{"formula": "NaTlSiO₄", "sg": "Pnma, no. 62", "xc": "r2SCAN meta-GGA", "field gradient Vzz (Na) [×10²¹ V/m²]": 1.18, "field gradient's asymmetry (Na)": 0.31, "quadrupole coupling size (Na) [MHz]": 2.98, "highest NQR line (Na) [MHz]": 1.51, "field gradient Vzz (Tl) [×10²¹ V/m²]": 21.6, "field gradient's asymmetry (Tl)": 0.62}
{"formula": "MgNiVO(PO4)2", "sg": "Pnma", "xc": "r²SCAN+U", "field gradient Vzz (Mg) [×10²¹ V/m²]": 0.79, "field gradient's asymmetry (Mg)": 0.38, "quadrupole coupling size (Mg) [MHz]": 3.79, "highest NQR line (Mg) [MHz]": 1.11, "field gradient Vzz (Ni) [×10²¹ V/m²]": 3.42, "field gradient's asymmetry (Ni)": 0.76}
{"formula": "NaAg5Br8", "sg": "I-4", "xc": "r²SCAN+rVV10", "field gradient Vzz (Na) [×10²¹ V/m²]": 1.06, "field gradient's asymmetry (Na)": 0.00, "quadrupole coupling size (Na) [MHz]": 2.68, "highest NQR line (Na) [MHz]": 1.34}
{"formula": "Dy₃(SeO₃)₄F", "sg": "P6₃mc, no. 186", "xc": "r2SCAN meta-GGA", "field gradient Vzz (F) [×10²¹ V/m²]": -3.33, "field gradient's asymmetry (F)": 0.00}
{"formula": "Ti6Co7Al16", "sg": "Fm-3m", "xc": "r2SCAN meta-GGA", "field gradient Vzz (Ti) [×10²¹ V/m²]": 4.16, "field gradient's asymmetry (Ti)": 0.00, "quadrupole coupling size (Ti) [MHz]": 24.8, "highest NQR line (Ti) [MHz]": 5.32}
{"formula": "NpCoGe", "sg": "P-1", "xc": "r2SCAN meta-GGA", "field gradient Vzz (Co) [×10²¹ V/m²]": -0.90, "field gradient's asymmetry (Co)": 0.33, "quadrupole coupling size (Co) [MHz]": 9.11, "highest NQR line (Co) [MHz]": 1.93, "field gradient Vzz (Ge) [×10²¹ V/m²]": 1.80, "field gradient's asymmetry (Ge)": 0.09}
{"formula": "K₆BrF₅", "sg": "C2/m, no. 12", "xc": "r2SCAN meta-GGA", "field gradient Vzz (Br) [×10²¹ V/m²]": -0.68, "field gradient's asymmetry (Br)": 0.12, "quadrupole coupling size (Br) [MHz]": 5.10, "highest NQR line (Br) [MHz]": 2.56}
{"formula": "K₂PaSi₃O₉", "sg": "P6₃/m, no. 176", "xc": "r2SCAN meta-GGA", "field gradient Vzz (K) [×10²¹ V/m²]": 2.62, "field gradient's asymmetry (K)": 0.00, "quadrupole coupling size (K) [MHz]": 3.82, "highest NQR line (K) [MHz]": 1.91, "field gradient Vzz (Si) [×10²¹ V/m²]": 2.99, "field gradient's asymmetry (Si)": 0.92}
{"formula": "AgCrTiS₄", "sg": "P2/m, no. 10", "xc": "r2SCAN meta-GGA", "field gradient Vzz (Ag) [×10²¹ V/m²]": -3.29, "field gradient's asymmetry (Ag)": 0.49, "field gradient Vzz (Cr) [×10²¹ V/m²]": 1.08, "field gradient's asymmetry (Cr)": 0.58, "quadrupole coupling size (Cr) [MHz]": 3.92, "highest NQR line (Cr) [MHz]": 2.06}
{"formula": "Rb₃Cu₂InF₉", "sg": "C2/m, no. 12", "xc": "r²SCAN+U", "field gradient Vzz (Cu) [×10²¹ V/m²]": 13.5, "field gradient's asymmetry (Cu)": 0.01, "quadrupole coupling size (Cu) [MHz]": 71.6, "highest NQR line (Cu) [MHz]": 35.8, "field gradient Vzz (In) [×10²¹ V/m²]": 2.80, "field gradient's asymmetry (In)": 0.21}
{"formula": "CoRuAlSi", "sg": "Pmmm", "xc": "r2SCAN meta-GGA", "field gradient Vzz (Si) [×10²¹ V/m²]": -1.99, "field gradient's asymmetry (Si)": 0.06}
{"formula": "TiNiC", "sg": "P-62m", "xc": "r2SCAN meta-GGA", "field gradient Vzz (Ti) [×10²¹ V/m²]": 1.24, "field gradient's asymmetry (Ti)": 0.75, "quadrupole coupling size (Ti) [MHz]": 7.43, "highest NQR line (Ti) [MHz]": 1.50, "field gradient Vzz (Ni) [×10²¹ V/m²]": -2.90, "field gradient's asymmetry (Ni)": 0.57}
{"formula": "Mg₅RuZn₆", "sg": "Cmmm, no. 65", "xc": "r2SCAN meta-GGA", "field gradient Vzz (Ru) [×10²¹ V/m²]": 2.22, "field gradient's asymmetry (Ru)": 0.30, "quadrupole coupling size (Ru) [MHz]": 24.7, "highest NQR line (Ru) [MHz]": 7.28}
{"formula": "Na4AlCr3O8", "sg": "R-3m", "xc": "r²SCAN+U", "field gradient Vzz (Al) [×10²¹ V/m²]": 0.68, "field gradient's asymmetry (Al)": 0.01, "quadrupole coupling size (Al) [MHz]": 2.41, "highest NQR line (Al) [MHz]": 0.722, "field gradient Vzz (Cr) [×10²¹ V/m²]": 1.15, "field gradient's asymmetry (Cr)": 0.28}
{"formula": "La₄MgGa", "sg": "Pm, no. 6", "xc": "r2SCAN meta-GGA", "field gradient Vzz (Mg) [×10²¹ V/m²]": 0.71, "field gradient's asymmetry (Mg)": 0.89, "quadrupole coupling size (Mg) [MHz]": 3.42, "highest NQR line (Mg) [MHz]": 0.920, "field gradient Vzz (Ga) [×10²¹ V/m²]": 6.86, "field gradient's asymmetry (Ga)": 0.07}
{"formula": "Y₃GeTe₂", "sg": "C2/c, no. 15", "xc": "r²SCAN+rVV10", "field gradient Vzz (Ge) [×10²¹ V/m²]": -1.95, "field gradient's asymmetry (Ge)": 0.13, "quadrupole coupling size (Ge) [MHz]": 9.24, "highest NQR line (Ge) [MHz]": 1.54}
{"formula": "Sr₂AlIrO₆", "sg": "Fm-3m, no. 225", "xc": "r2SCAN meta-GGA", "field gradient Vzz (Sr) [×10²¹ V/m²]": 0.04, "field gradient's asymmetry (Sr)": 0.00, "quadrupole coupling size (Sr) [MHz]": 0.295, "highest NQR line (Sr) [MHz]": 0.049, "field gradient Vzz (Al) [×10²¹ V/m²]": -0.02, "field gradient Vzz (O) [×10²¹ V/m²]": 9.49}
{"formula": "KVMoF6", "sg": "P312", "xc": "r²SCAN+U", "field gradient Vzz (F) [×10²¹ V/m²]": 6.24, "field gradient's asymmetry (F)": 0.99}
{"formula": "Sc₂FeCuC", "sg": "P4/mmm, no. 123", "xc": "r2SCAN meta-GGA", "field gradient Vzz (Cu) [×10²¹ V/m²]": 0.39, "field gradient's asymmetry (Cu)": 0.00, "quadrupole coupling size (Cu) [MHz]": 2.08, "highest NQR line (Cu) [MHz]": 1.04, "field gradient Vzz (C) [×10²¹ V/m²]": -1.81, "field gradient's asymmetry (C)": 0.00}
{"formula": "GdIn", "sg": "Pmmm, no. 47", "xc": "r2SCAN meta-GGA", "field gradient Vzz (Gd) [×10²¹ V/m²]": 1.00, "field gradient's asymmetry (Gd)": 0.96, "quadrupole coupling size (Gd) [MHz]": 30.6, "highest NQR line (Gd) [MHz]": 17.5, "field gradient Vzz (In) [×10²¹ V/m²]": -15.0, "field gradient's asymmetry (In)": 0.00}
{"formula": "AgC12N2H8Cl", "sg": "C2", "xc": "r²SCAN+rVV10", "field gradient Vzz (Ag) [×10²¹ V/m²]": 15.4, "field gradient's asymmetry (Ag)": 0.03, "field gradient Vzz (N) [×10²¹ V/m²]": -8.27, "field gradient's asymmetry (N)": 0.22, "quadrupole coupling size (N) [MHz]": 4.09, "highest NQR line (N) [MHz]": 3.29}
{"formula": "InSnF3", "sg": "Cmcm", "xc": "r²SCAN+rVV10", "field gradient Vzz (In) [×10²¹ V/m²]": -6.07, "field gradient's asymmetry (In)": 0.36, "quadrupole coupling size (In) [MHz]": 113, "highest NQR line (In) [MHz]": 18.7, "field gradient Vzz (Sn) [×10²¹ V/m²]": -25.0, "field gradient's asymmetry (Sn)": 0.06}
{"formula": "Cr₄Mn₂Zn₃N₃", "sg": "C2/c, no. 15", "xc": "r2SCAN meta-GGA", "field gradient Vzz (Mn) [×10²¹ V/m²]": -1.20, "field gradient's asymmetry (Mn)": 0.21, "quadrupole coupling size (Mn) [MHz]": 9.55, "highest NQR line (Mn) [MHz]": 2.84}
{"formula": "BaLaCuSe₂S", "sg": "Cmcm, no. 63", "xc": "r²SCAN+rVV10", "field gradient Vzz (Se) [×10²¹ V/m²]": 11.6, "field gradient's asymmetry (Se)": 0.25, "field gradient Vzz (S) [×10²¹ V/m²]": 6.38, "field gradient's asymmetry (S)": 0.80, "quadrupole coupling size (S) [MHz]": 10.7, "highest NQR line (S) [MHz]": 5.90}